CaRh₆GeP₃(0001) surface in P6̄m2, #187, sites: 2 by RPA, on RPBE's structures -> adsorption energy of CO in the RPA -1.90 eV